1. chalcostibite copper antimony disulphide, Au-for-Cu substitution, 1 out of 8: GGA-PBEsol ΔE_sub 1.0 eV
2. BeCd2O3 (Cmc21), (110) surface, 15.0 Å film: HSE12 calculated E_gap 2.2 eV
3. Ba1 Cu3 Pd2 (No. 191), Ag-for-Pd substitution, 1 out of 12: GGA-PBEsol density of states within about 0.4 eV of the Fermi energy 0.298 states/eV per atom
4. cadmium(II) oxide (CdO) (No. 225): GGA-PBEsol (remark: doubtful: the average over energy may be far from the value at the Fermi level itself, and can even change the other way) density of states within about 0.4 eV of the Fermi energy 0.282 states/eV per atom
5. Pt4 Si4 Ti3 Zr1 (No. 6): r2SCAN+SOC density of states within about 0.4 eV of the Fermi energy 0.367 states/eV per atom
6. Cd1 Hg1 S2 (No. 26): HSE average volume per atom 26 Å3/atom
7. As2 Fe1 Rh1 Sr1 (No. 119), (100) facet, thickness t = 4.0 Å: r²SCAN magnetic moment 0.5 μ_B/atom
8. Fe1 In1 Sc2 (No. 123), (110) facet, thickness t = 9.0 Å: GGA-PBEsol (remark: doubtful) calculated E_gap 0.0 eV
9. Mg2 Pd1 Sn2 (No. 141), (001) facet, thickness t = 14.7 Å: HISS density of states within about 0.2 eV of the Fermi energy 0.320 states/eV per atom
10. Pb8 S1 Se7 (No. 47), neutral S self-interstitial, 32-atom host supercell, chemical potentials taken from the elemental phases: DFT-LDA (remark: doubtful: it includes the strain energy of another functional's geometry) defect formation enthalpy ΔH_f 0.5 eV
11. Pt1 Se1 Te1 (No. 156), neutral vacancy on the Te sublattice (site 1 of 5), 45-atom host supercell, chemical potentials taken from the elemental phases: optPBE-vdW (remark: doubtful: it includes the strain energy of another functional's geometry) defect formation enthalpy ΔH_f 1.3 eV
12. As2 In7 P4 Sb1 (No. 44), Sn-for-In substitution (site 6 of 7), 1 out of 14: HSE ΔE_sub 1.4 eV
13. Ag1 Cu2 Pd3 (No. 164), (10-10) facet, thickness t = 9.4 Å: r2SCAN+SOC (remark: doubtful: it includes the strain energy of another functional's geometry) surface energy γ 1.6 J/m²
14. Pb4 Se3 Te1 (No. 123), (110) facet, thickness t = 9.3 Å: HSE electron affinity (EA) 3.6 eV
15. Ge2 N8 Si1 Zr3 (No. 44): r²SCAN calculated largest eigenvalue gap in the neighborhood of the Fermi level 1.453 eV, calculated energy separation between the highest filled and lowest empty states 1.453 eV
16. Mg3AuZn2 (P4/mmm), (110) surface, 4.7 Å film: BEEF-vdW (remark: doubtful) density of states within about 0.2 eV of the Fermi energy 0.430 states/eV per atom
17. V5Mo (Cmmm): HSE density of states within about 0.4 eV of the Fermi energy 0.986 states/eV per atom
18. C4 Nb1 Ta7 (No. 156): HSE enthalpy of formation -0.8 eV per atom
19. Sc3RhCo2Ge3 (Amm2), (010) surface, 11.0 Å film: HISS (remark: doubtful: it includes the strain energy of another functional's geometry) surface energy γ 2.3 J/m²
20. Mn3Zn2Ga2 (C2/m), (100) surface, 4.5 Å film: HSE (remark: doubtful) workfunction 4.1 eV
21. In2 Pd1 Sn4 Sr2 (No. 139), (101) facet, thickness t = 22.7 Å: r²SCAN surface energy γ 0.5 J/m²
22. Ag1 Hg2 In1 S4 (No. 8): TM calculated energy separation between the highest filled and lowest empty states 0.027 eV
23. Ba1 Cs1 F1 Te1 (No. 129): HSE average volume per atom 35 Å3/atom
24. Fe1 La2 Li1 O6 (No. 148), Bi-for-Li substitution, 1 out of 4: r2SCAN+rVV10 (remark: not the ground state) ΔE_sub 3.6 eV
25. VRu3, (111) film, about 9 Å thick, with Ir for the outermost Ru: HSE workfunction 5.0 eV
26. Ca2RuZn3 (R-3m), neutral Ca-on-Ru antisite, 24-atom cell, from the pure elements: HSE (remark: doubtful: it includes the strain energy of another functional's geometry) defect formation enthalpy ΔH_f 2.5 eV
27. β-gallium(II) selenide (No. 194), W-for-Ga substitution, 1 out of 16: PET-OMat-S+D3(BJ) (machine-learned potential) ΔE_sub 3.8 eV
28. Au1 Cu1 Mg8 O10 (No. 83): r²SCAN (remark: doubtful: the cell and its end members may not have kept one structure) ΔE_mix vs. I4/m Mg4CuO5 and I4/m Mg4AuO5 13.77 meV per atom
29. La2 P2 Pd5 (No. 123): r²SCAN density of states within about 0.4 eV of the Fermi energy 0.284 states/eV per atom
30. Co1 Fe1 Pt1 (No. 187): r²SCAN density of states within about 0.2 eV of the Fermi energy 0.462 states/eV per atom, average electron speed at the Fermi level 4.860 10⁵ m/s, spin polarization near E_F -46.75 %, highest spin magnetic moment among all atomic sites 3.018 μ_B
31. L12 Mn3Ge (No. 221), Fe-for-Mn substitution, 1 out of 24: GGA-PBEsol ΔE_sub -0.2 eV
32. Ge1 Ru1 Si1 (No. 129): r²SCAN density of states within about 0.2 eV of the Fermi energy 0.269 states/eV per atom